CrCo5 (Amm2) / PBEsol (remark: doubtful) / calculated VBM–CBM gap 0.00 eV
Rb2Cd2SSe2 (C2/m, #12) / PBEsol / formation energy per atom -0.88 eV/atom